Calculated properties

At the RPBE level, the Σ15 (5-12)[11-2] symmetric tilt grain boundary in rock-salt TiN (remark: not checked against measurements) shows a work of separation of 1.65 J/m².